Simulation summary

formula	symmetry	method	result
MgGaAl	Imma	AM05	enthalpy of formation -0.1 eV per atom
Ta2VB4	Immm	DFT (PBEsol)	Debye temperature (elastic) 685.3 K